Task: estimate the PBEsol on HSE06 geometries result for O-site N adjacent to In-site Zn (N_O–Zn_In) in c-In2O3 (q = -1, S = 1/2, 6-fold coordinated In site with a mean O–In distance of 2.19 Å, approximate C1 symmetry).
Answer: net spin on all the In atoms -0.01 electrons, net spin on all the N atoms 0.80 electrons, net spin on all the O atoms 0.18 electrons and net spin on all the Zn atoms 0.02 electrons